F1 I1 O1 Sn2 (space group #14); Meep, on r2SCAN with the gap of HSE06; wire-grid polarizer extinction ratio at 248 nm 42.0 dB; transmission of the wire grid at 248 nm 43 %
O9 V4 (space group #15); Meep, on r2SCAN+U with the gap of HSE06; wire-grid polarizer extinction ratio at 248 nm 47.3 dB; transmission of the wire grid at 248 nm 39 %
Ag1 Al1 Cd1 Se2 Te1 (space group #20); Meep, on r2SCAN with the gap of HSE06; wire-grid polarizer extinction ratio at 248 nm 46.2 dB; transmission of the wire grid at 248 nm 40 %
H1 Hf2 Re1 (space group #71); Meep, on r2SCAN; wire-grid polarizer extinction ratio at 248 nm 29.6 dB; transmission of the wire grid at 248 nm 48 %
Sr3PbTe4 (space group Pm-3m); Meep, on r2SCAN+rVV10 with the gap of HSE06; wire-grid polarizer extinction ratio at 248 nm 36.0 dB; transmission of the wire grid at 248 nm 44 %
BaPbNbVO6 (space group F-43m); Meep, on r2SCAN; wire-grid polarizer extinction ratio at 248 nm 41.9 dB; transmission of the wire grid at 248 nm 36 %
Ag1 Cd1 Ga1 Se2 Te1 (space group #20); Meep, on r2SCAN with the gap of HSE06; wire-grid polarizer extinction ratio at 248 nm 44.9 dB; transmission of the wire grid at 248 nm 42 %
B3 Mo2 W1 (space group #63); Meep, on r2SCAN+D4; wire-grid polarizer extinction ratio at 248 nm 40.3 dB; transmission of the wire grid at 248 nm 40 %
tetragonal scheelite BiVO4 (space group I41/a); Meep, on r2SCAN with the gap of HSE06; wire-grid polarizer extinction ratio at 248 nm 29.0 dB; transmission of the wire grid at 248 nm 43 %
B6 Mg2 Ru1 (space group #55); Meep, on r2SCAN; wire-grid polarizer extinction ratio at 248 nm 30.8 dB; transmission of the wire grid at 248 nm 45 %
B6 V1 W2 (space group #166); Meep, on r2SCAN+rVV10; wire-grid polarizer extinction ratio at 248 nm 40.2 dB; transmission of the wire grid at 248 nm 42 %
Cu2 Li2 Lu1 Te4 (space group #166); Meep, on r2SCAN+D4; wire-grid polarizer extinction ratio at 248 nm 58.6 dB; transmission of the wire grid at 248 nm 41 %
platinum dioxide (space group #166); Meep, on r2SCAN+D4 with the gap of HSE06; wire-grid polarizer extinction ratio at 248 nm 35.0 dB; transmission of the wire grid at 248 nm 43 %
niobium oxynitride (space group #109), gap: HSE06, wavelength: 248, period: 100, width: 30, height: 150; Meep, on r2SCAN with the gap of HSE06; wire-grid polarizer extinction ratio at 248 nm 41.4 dB; transmission of the wire grid at 248 nm 40 %
Sc2TaC2N (space group P-3m1), gap: HSE06, wavelength: 248, period: 100, width: 30, height: 150; Meep, on r2SCAN; wire-grid polarizer extinction ratio at 248 nm 49.8 dB; transmission of the wire grid at 248 nm 40 %
Ba4 Nb4 O24 Pb3 Ti4 (space group #215), gap: HSE06, wavelength: 248, period: 100, width: 27, height: 150; Meep, on r2SCAN; wire-grid polarizer extinction ratio at 248 nm 48.7 dB; transmission of the wire grid at 248 nm 50 %